First-principles data

formula & space group & method & result \\
\hline
namansilite (NaMnSi$_{2}$O$_{6}$) & - & r2SCAN+U & electrons per atom (filled shells, Mn 3d) 4.9; band centre from the valence band top (filled shells, Mn 3d) -3.73 eV; electrons per atom (filled shells, Si 3p) 0.9; band centre from the valence band top (filled shells, Si 3p) -5.60 eV; electrons per atom (filled shells, O 2p) 5.2; band centre from the valence band top (filled shells, O 2p) -3.78 eV \\
triclinic C$_{16}$H$_{19}$IO$_{3}$S & #2 & r2SCAN+rVV10 & electrons per atom (filled shells, S 3p) 1.6; band centre from the valence band top (filled shells, S 3p) -7.34 eV; electrons per atom (filled shells, I 5p) 4.9; band centre from the valence band top (filled shells, I 5p) -1.80 eV \\
orthorhombic Nb$_{5}$Si & #65 & r2SCAN & electrons per atom (filled shells, Nb 4d) 4.2; band centre from the Fermi level (filled shells, Nb 4d) -1.89 eV; electrons per atom (filled shells, Si 3p) 2.9; band centre from the Fermi level (filled shells, Si 3p) -3.37 eV \\
triclinic Tm$_{4}$(Te$_{4}$O$_{10}$)(SO$_{4}$)$_{4}$ & #2 & r2SCAN & electrons per atom (filled shells, S 3p) 1.2; band centre from the valence band top (filled shells, S 3p) -6.37 eV; electrons per atom (filled shells, O 2p) 4.9; band centre from the valence band top (filled shells, O 2p) -2.60 eV \\
rhombohedral GaAl$_{2}$VO$_{6}$ & #146 & r2SCAN+U & electrons per atom (filled shells, V 3d) 3.1; band centre from the valence band top (filled shells, V 3d) -2.16 eV; electrons per atom (filled shells, O 2p) 5.1; band centre from the valence band top (filled shells, O 2p) -4.39 eV \\
orthorhombic Dy$_{11}$Ni$_{4}$In$_{9}$ & #65 & r2SCAN & electrons per atom (filled shells, Dy 5d) 2.2; band centre from the Fermi level (filled shells, Dy 5d) -2.10 eV; electrons per atom (filled shells, Ni 3d) 8.9; band centre from the Fermi level (filled shells, Ni 3d) -1.96 eV; electrons per atom (filled shells, In 5s) 1.1; band centre from the Fermi level (filled shells, In 5s) -5.94 eV \\
orthorhombic Rb$_{2}$CuClF$_{3}$ & #41 & r2SCAN+U & electrons per atom (filled shells, Rb 4p) 6.0; band centre from the valence band top (filled shells, Rb 4p) -8.15 eV; electrons per atom (filled shells, Cu 3d) 9.1; band centre from the valence band top (filled shells, Cu 3d) -2.73 eV; electrons per atom (filled shells, Cl 3p) 5.7; band centre from the valence band top (filled shells, Cl 3p) -1.17 eV \\
Ag2SeO4 & Fddd & r2SCAN & electrons per atom (filled shells, Ag 4d) 9.9; band centre from the valence band top (filled shells, Ag 4d) -1.60 eV; electrons per atom (filled shells, Se 4p) 1.4; band centre from the valence band top (filled shells, Se 4p) -6.85 eV; electrons per atom (filled shells, O 2p) 4.9; band centre from the valence band top (filled shells, O 2p) -3.93 eV \\
tetragonal Hf$_{3}$Pd$_{4}$Bi$_{4}$ & #121 & r2SCAN & electrons per atom (filled shells, Bi 6p) 3.6; band centre from the valence band top (filled shells, Bi 6p) -2.92 eV \\
monoclinic LaBiO$_{3}$ & #11 & r2SCAN & electrons per atom (filled shells, Bi 6p) 1.5; band centre from the valence band top (filled shells, Bi 6p) -3.26 eV; electrons per atom (filled shells, O 2p) 4.9; band centre from the valence band top (filled shells, O 2p) -2.11 eV \\
La8IrCu2 & C2/m & r2SCAN & electrons per atom (filled shells, La 5d) 2.2; band centre from the Fermi level (filled shells, La 5d) -1.35 eV; electrons per atom (filled shells, La 4f) 0.1; band centre from the Fermi level (filled shells, La 4f) -1.39 eV; electrons per atom (filled shells, Ir 5d) 7.9; band centre from the Fermi level (filled shells, Ir 5d) -2.98 eV \\
triclinic Pd$_{3}$Ag$_{5}$Au$_{2}$ & #2 & r2SCAN & electrons per atom (filled shells, Pd 4d) 9.5; band centre from the Fermi level (filled shells, Pd 4d) -2.10 eV; electrons per atom (filled shells, Ag 4d) 9.9; band centre from the Fermi level (filled shells, Ag 4d) -4.51 eV; electrons per atom (filled shells, Au 5d) 9.8; band centre from the Fermi level (filled shells, Au 5d) -4.22 eV \\
Ag2GeTe4 & I-42m & r2SCAN+rVV10 & electrons per atom (filled shells, Ag 4d) 9.8; band centre from the Fermi level (filled shells, Ag 4d) -4.45 eV; electrons per atom (filled shells, Ge 4s) 1.4; band centre from the Fermi level (filled shells, Ge 4s) -9.46 eV; electrons per atom (filled shells, Ge 4p) 2.5; electrons per atom (filled shells, Te 5s) 1.8 \\
Ta2FeCoIr2Zn2 & P-4m2 & r2SCAN & electrons per atom (filled shells, Ir 5d) 8.1; band centre from the Fermi level (filled shells, Ir 5d) -3.48 eV; electrons per atom (filled shells, Zn 3d) 9.9; band centre from the Fermi level (filled shells, Zn 3d) -7.26 eV \\
Y2Pt2In & Cmmm & r2SCAN & electrons per atom (filled shells, In 5p) 2.3; band centre from the Fermi level (filled shells, In 5p) -2.27 eV \\
MgZrSb2 & Imm2 & r2SCAN+rVV10 & electrons per atom (filled shells, Zr 4d) 2.9; band centre from the Fermi level (filled shells, Zr 4d) -2.37 eV; electrons per atom (filled shells, Sb 5s) 1.7; band centre from the Fermi level (filled shells, Sb 5s) -9.35 eV; electrons per atom (filled shells, Sb 5p) 4.1; band centre from the Fermi level (filled shells, Sb 5p) -2.53 eV \\
hexagonal SrPdZn & #194 & r2SCAN & electrons per atom (filled shells, Pd 4d) 9.7; band centre from the Fermi level (filled shells, Pd 4d) -2.96 eV; electrons per atom (filled shells, Zn 3d) 10; band centre from the Fermi level (filled shells, Zn 3d) -7.44 eV \\
orthorhombic ZnNiTiO(PO$_{4}$)$_{2}$ & #62 & r2SCAN+U & electrons per atom (filled shells, P 3p) 1.0; band centre from the valence band top (filled shells, P 3p) -5.57 eV; electrons per atom (filled shells, O 2p) 5.0; band centre from the valence band top (filled shells, O 2p) -3.22 eV \\
hexagonal CePdPb & #189 & r2SCAN & electrons per atom (filled shells, Pb 6s) 1.5; band centre from the Fermi level (filled shells, Pb 6s) -9.00 eV; electrons per atom (filled shells, Pb 6p) 2.7; band centre from the Fermi level (filled shells, Pb 6p) -2.49 eV \\
monoclinic RbNa$_{2}$ScCl$_{6}$ & #5 & r2SCAN+rVV10 & electrons per atom (filled shells, Rb 4p) 6.0; band centre from the valence band top (filled shells, Rb 4p) -8.28 eV; electrons per atom (filled shells, Sc 3d) 1.5; electrons per atom (filled shells, Cl 3p) 5.6; band centre from the valence band top (filled shells, Cl 3p) -0.95 eV \\
hexagonal Ti$_{6}$ZnBi$_{2}$ & #189 & r2SCAN & electrons per atom (filled shells, Bi 6p) 3.8; band centre from the Fermi level (filled shells, Bi 6p) -3.58 eV \\
orthorhombic SrIr$_{2}$In$_{8}$ & #55 & r2SCAN & electrons per atom (filled shells, Ir 5d) 8.2; band centre from the Fermi level (filled shells, Ir 5d) -2.94 eV; electrons per atom (filled shells, In 5s) 1.1; band centre from the Fermi level (filled shells, In 5s) -6.01 eV; electrons per atom (filled shells, In 5p) 2.1; band centre from the Fermi level (filled shells, In 5p) -3.64 eV \\
orthorhombic Ca$_{2}$LaRh$_{2}$ & #71 & r2SCAN & electrons per atom (filled shells, La 5d) 2.5; band centre from the Fermi level (filled shells, La 5d) -2.28 eV; electrons per atom (filled shells, La 4f) 0.3; band centre from the Fermi level (filled shells, La 4f) -1.74 eV; electrons per atom (filled shells, Rh 4d) 8.6; band centre from the Fermi level (filled shells, Rh 4d) -2.27 eV \\
BaSr2InO & P4/mmm & r2SCAN+rVV10 & electrons per atom (filled shells, Ba 5p) 5.9; band centre from the Fermi level (filled shells, Ba 5p) -13.68 eV; electrons per atom (filled shells, In 5s) 1.6; band centre from the Fermi level (filled shells, In 5s) -4.88 eV; electrons per atom (filled shells, In 5p) 3.4; band centre from the Fermi level (filled shells, In 5p) -0.74 eV \\